According to Boltzmann equation in the hybrid HSE06, SrAlGeF (P4/nmm) (remark: without scattering by electrons; metallic, and in good metals electrons carry most of the heat; the lattice part leaves out scattering by electrons, so may be too high) has a ratio of the best direction's lattice thermal conductivity to the worst's at 300 K by the Boltzmann equation in HSE06 of 2.64, a lattice thermal conductivity in its worst direction at 300 K by the Boltzmann equation in HSE06 of 2.66 W/(m K), a mean lattice thermal conductivity at 300 K by the Boltzmann equation in HSE06 of 5.56 W/(m K) and a mean lattice thermal conductivity in HSE06 at 300 K in grains of 20 nm of 2.91 W/(m K). According to r²SCANh, Bi2TeO6 (P21/c) has an electronic permittivity of 5.14, a lowest optical vibration at Γ of 27 cm⁻¹ and a highest vibration at Γ, with the longitudinal shift of 818 cm⁻¹.